Within r²SCAN+rVV10, a 5-atom W cluster on bare C54-TiSi2(001) (lowest heaped or upright form) (remark: the thin slab distorts; the surface is metastable, as it has a lower form) is found to have a smallest W-W separation within the cluster of 2.46 Å, a nearest-neighbor distance to a surface Si atom of 2.43 Å, a net Bader charge of the cluster of -0.64 e, a net Hirshfeld spin moment of the cluster of 0.0 μB and an adhesion energy of the cluster to the support, without cluster relaxation energy (positive = attractive) of 16.31 eV.